[DFT-r2SCAN] Zr2NiP2 [P63/mmc, No. 194]: percent change of axes for 1 percent of volume (a) = 0.25, percent change of axes for 1 percent of volume (c) = 0.49
[DFT-r2SCAN] NiCu2Zn [P4/mmm, No. 123]: percent change of axes for 1 percent of volume (a) = 0.33, percent change of axes for 1 percent of volume (c) = 0.34
[DFT-r2SCAN] Bi2O2S [Pnnm, No. 58]: percent change of axes for 1 percent of volume (a) = 0.58, percent change of axes for 1 percent of volume (b) = 0.22, percent change of axes for 1 percent of volume (c) = 0.20
[DFT-r2SCAN] YSc3O6 [P21/m, No. 11]: percent change of axes for 1 percent of volume (a) = 0.40, percent change of axes for 1 percent of volume (b) = 0.33, percent change of axes for 1 percent of volume (c) = 0.28
[DFT-r2SCAN] NiP [Pbca, No. 61]: percent change of axes for 1 percent of volume (a) = 0.38, percent change of axes for 1 percent of volume (b) = 0.29, percent change of axes for 1 percent of volume (c) = 0.33
[DFT-r2SCAN] D019 Mn3Ga [P63/mmc, No. 194]: percent change of axes for 1 percent of volume (a) = 0.36, percent change of axes for 1 percent of volume (c) = 0.29
[DFT-r2SCAN] Ruddlesden-Popper Sr2IrO4 (remark: In frozen waves, with the same functional and other k-points, the mode nearest to the one at 633 cm⁻¹ lies at 658, so that frequency is doubtful): percent change of axes for 1 percent of volume (a) = 0.34, percent change of axes for 1 percent of volume (c) = 0.33
[DFT-r2SCAN] D019 WIr3 [P63/mmc, No. 194]: percent change of axes for 1 percent of volume (a) = 0.35, percent change of axes for 1 percent of volume (c) = 0.30
[DFT-r2SCAN] trirutile-type Bi2MgO6: percent change of axes for 1 percent of volume (a) = 0.41, percent change of axes for 1 percent of volume (c) = 0.19
[DFT-r2SCAN] Hf [P63/mmc]: percent change of axes for 1 percent of volume (a) = 0.32, percent change of axes for 1 percent of volume (c) = 0.37
[r²SCAN+rVV10] ZrSnS3 [Pnma, No. 62]: percent change of axes for 1 percent of volume (a) = 0.43, percent change of axes for 1 percent of volume (b) = 0.12, percent change of axes for 1 percent of volume (c) = 0.45
[DFT-r2SCAN] Na5TaO5 [C2/c, No. 15]: percent change of axes for 1 percent of volume (a) = 0.26, percent change of axes for 1 percent of volume (b) = 0.44, percent change of axes for 1 percent of volume (c) = 0.27